Calculated properties

According to r2SCAN + transition-state theory with a kT/h prefactor, Si_2O≡Si dangling bond near the Si(001)/Al2O3 interface (0.6 Å into the Si from interface 1, the upper (001) face of Si against Al2O3, total charge +1, reaction: Si-H → bare Si + H in a nearby bond) (remark: one path at one site in one model; the same calculation in HSE06 missed its lab check) has a decadic logarithm of the ZPVE-corrected rate constant of the reverse reaction in s⁻¹ at 125 °C of 4.6 and a decadic logarithm of the ZPVE-corrected rate constant of the reverse reaction in s⁻¹ at 400 °C of 8.2.